Task: estimate the r²SCAN+rVV10 result for the reaction CH3Cl(g) → CH3* + Cl* (dissociative adsorption; CH3 goes to the C atom and Cl to the Si atom) at two bonded surface atoms (bare Si and bare C) on otherwise H-covered 4H-SiC(11-20) (1.07 nm² cell) (remark: charges from the smooth valence density).
Answer: Bader atomic charge on the reacting Si centre at the saddle point 2.74 e and Bader atomic charge on the reacting Cl centre at the saddle point -0.57 e